Computed values

crystal & case & method & remark & segregation energy from a substitutional site in bulk RhAl (negative if bound) (most stable site) [eV] \\
\hline
Nb substituting for Al at the Σ3 (111)[1-10] symmetric tilt grain boundary in CsCl-type RhAl & one solute atom per 0.61 nm² & r²SCAN & not checked against measurements & -0.42 \\